Calculated properties

Si substituting for Ga in GaAl2BAs4 (Pmm2) (1 in 4) was studied in OFR2 (remark: doubtful: it includes the strain energy of another functional's geometry), where its substitutional energy equals 1.51 eV.

A F atom occupying a N lattice site (FN) (site 1 of 5) in Ta5WCN5 (Pm) (1/10 substitution) was studied in PET-MAD-S 1.6 (machine-learned potential), where its substitutional energy equals 0.96 eV.